DFT results

Compound & Space group & System & Theory & Remark & Result \\
\hline
CdHg₂MgSe₄ & I4̄2m, no. 121 & +2% biaxial strain in the (110) plane & HSE06 hybrid DFT & - & calculated E_g (direct) 0.943 eV; strain energy 5.458 meV per atom; average of the two in-plane principal stresses (tension taken as positive) 1.575 GPa \\
Ag₂Na₂PRb₂Sb & Pm, no. 6 & - & DFT-LDA & - & calculated E_g (direct) 1.055 eV \\
B₄InPSb₄ & I4̄, no. 82 & - & evGW0@r2SCAN & - & calculated E_g (direct) 1.644 eV \\
Y2C3N6 & R-3c & +3.6% biaxial strain in the (0001) plane & DD-r2SCANH & - & calculated E_g (direct) 6.393 eV \\
Mo₂O₈PbSr & I4̄, no. 82 & - & DD-RSH-CAM & - & calculated E_g (direct) 5.763 eV \\
F₆INa & R3̄m, no. 166 & - & HSEsol & - & calculated E_g (direct) 4.983 eV; median energy of optical transitions 9.159 eV \\
Te2Se & R3m & -1.2% biaxial strain in the (0001) plane & r2SCAN meta-GGA & - & calculated E_g (direct) 0.948 eV \\
Rb₂Se₅Si₂ & C2/c, no. 15 & -3.6% biaxial strain in the (001) plane & N12-SX & - & calculated E_g (direct) 3.566 eV \\
PtSSe₃Zr & Pm, no. 6 & - & QSGW & - & calculated E_g (direct) 1.371 eV \\
C₂₈H₂₄N₂O₄S₄ & P1̄, no. 2 & at 3 GPa & HSE06+D3(BJ) & - & calculated E_g (direct) 1.691 eV; harmonic mean of the directional hole effective masses 8.240 m_0 \\
Cd₃PbS₄ & Pm, no. 6 & - & HSE06 hybrid DFT & - & calculated E_g (direct) 2.660 eV; median energy of optical transitions 6.268 eV \\
LaFCl2 & R3m & at 4 GPa & rev-vdW-DF2 & doubtful: two programs disagree under rev-vdW-DF2 & calculated E_g (direct) 4.498 eV \\